First-principles data

Crystal & Symmetry & Case & Theory & Remark & Near-Fermi-level density of states (DOS, window half-width ≈ 0.4 eV) [states/eV per atom] \\
\hline
Sr$_2$Ni$_2$As$_2$N & C2/m & tin incorporated on the arsenic sublattice, substitution level 1/8 & r²SCAN & - & 0.565 \\
Yb2Pd2In & P4/mbm & Pb substituting for In, 1 in 6 & r2SCAN+SOC & doubtful: the average over energy may be far from the value at the Fermi level itself, and can even change the other way & 3.912 \\
SrNi$_2$Ge & P6$_3$/mmc & neutral vacancy on the strontium sublattice, periodic cell with 32 atoms & HSE & - & 0.424 \\
Ba2AlTe4 & P21/m & As substituting for Te (site 1 of 3), 1 in 16 & LDA & doubtful & 0.218 \\